First-principles data

r2SCAN+rVV10 run on KSrNb2O6 [#123], (1 0 1) surface plane finished: E_surf = 1.56 J/m^2
r²SCAN run on Ti5Mn7 [P-3m1], (10-13) surface finished: E_surf = 2.11 J/m^2
r²SCAN run on Fe4Co [I4/m], (210) surface finished: E_surf = 2.67 J/m^2
r²SCAN run on Fe4Ni5Zn [#47], (0 1 5) surface plane finished: E_surf = 2.15 J/m^2
r²SCAN run on Y3Ni2Al9 [#71], (0 1 0) surface plane, spin polarisation off finished: E_surf = 1.43 J/m^2
r²SCAN run on B2 HfRu [#221], (1 1 0) surface plane finished: E_surf = 2.54 J/m^2
r²SCAN run on KAuTe [P63/mmc], (11-23) surface finished: E_surf = 0.25 J/m^2
r²SCAN run on In2SbSe [#123], (1 1 0) surface plane finished: E_surf = 0.27 J/m^2
vdW-DF-cx run on TaTe3 [#63], (0 1 0) surface plane finished: E_surf = 0.28 J/m^2
r²SCAN run on antifluorite rubidium selenide [#225], (3 3 1) surface plane finished: E_surf = 0.22 J/m^2
r²SCAN run on Nb4NiSi [#124], (1 1 0) surface plane, spin polarisation off finished: E_surf = 2.73 J/m^2
r²SCAN run on Fe2HfAl [#225], (2 1 0) surface plane finished: E_surf = 2.06 J/m^2
r²SCAN run on SrPo [Fm-3m], (100) surface finished: E_surf = 0.31 J/m^2
r2SCAN+rVV10 run on Ag2HgSiTe4 [#121], (0 0 1) surface plane, different surface termination (remark: may be polar) finished: E_surf = 0.87 J/m^2
r²SCAN run on Y2Ir2Ga [#15], (1 1 -1) surface plane finished: E_surf = 1.31 J/m^2
r²SCAN run on perovskite barium stannate, (1 1 0) surface plane finished: E_surf = 1.38 J/m^2
GGA-PBEsol run on Nb3Ge2 [#127], (2 1 1) surface plane finished: E_surf = 1.88 J/m^2
r²SCAN run on zinc polonide (ZnPo) [#216], (2 1 1) surface plane finished: E_surf = 0.36 J/m^2
r²SCAN run on Ta3Ni7 [P-1], (101) surface, no spin finished: E_surf = 2.85 J/m^2
r²SCAN run on Hf2Cu2In [#136], (2 1 0) surface plane finished: E_surf = 1.89 J/m^2
r2SCAN+rVV10 run on SnC6P2H18Cl4 [#14], (0 1 2) surface plane finished: E_surf = 0.15 J/m^2
r2SCAN+rVV10 run on Ag2Ga2Se3S [#5], (3 0 -1) surface plane finished: E_surf = 0.56 J/m^2
r²SCAN run on Ca3Mg9Al8Si12O48 [C2], (100) surface (remark: may be polar) finished: E_surf = 1.84 J/m^2
r²SCAN run on MgBe2Te3 [Cc], (22-1) surface finished: E_surf = 0.49 J/m^2
r²SCAN run on Mn3InC [#221], (3 1 0) surface plane finished: E_surf = 1.60 J/m^2
r2SCAN+rVV10 run on TaNiB [#63], (1 3 1) surface plane, spin polarisation off finished: E_surf = 3.40 J/m^2
r²SCAN run on Zr2CdAl [#123], (0 0 1) surface plane finished: E_surf = 1.56 J/m^2
r²SCAN run on kesterite silver zinc tin sulfide, (2 1 3) surface plane (remark: may be polar) finished: E_surf = 0.54 J/m^2
r²SCAN run on Ti2Ir6B [#225], (3 1 1) surface plane finished: E_surf = 2.84 J/m^2
r²SCAN run on Nb5In [#12], (2 0 -1) surface plane finished: E_surf = 2.05 J/m^2
r2SCAN+rVV10 run on CuSbTe2 [Pnma], (001) surface finished: E_surf = 0.23 J/m^2
r²SCAN run on ZrPtAl [#189], (11-21) surface plane finished: E_surf = 1.79 J/m^2